Formula & Case & Theory & Remark & Result \\
\hline
α-cristobalite SiO$_2$(101) surface with 4.9 single silanol groups per nm² & gain peak (mostly the O-H stretch of hydrogen-bonded OH bonded to Si; the lower in wavenumber of 2 such) in the infrared difference spectrum (after less before, reacting groups only, field normal to the surface, 20 cm-1 line width) of the step O-H* + HfCp(NMe2)3 → O-Hf(C5H5)(NMe2)2* + HNMe2, cell area 1.6 nm² & r2SCAN+rVV10 & such values missed their lab check in r2SCAN+rVV10; the product may have lower forms & ω$_{harm}$ 2596 cm^-1 \\
Si(110) slab with H atoms on the remaining surface sites & band of the antisymmetric deformation of SiH3 bonded to Si (2 modes per cell) at the reacting site before the step SiH3* → SiH* + H2(g) (at two bonded surface atoms (Si-SiH3 and Si-H)), cell area 1.3 nm² & rev-vdW-DF2 & - & intensity-weighted mean harmonic frequency 905 cm^-1 \\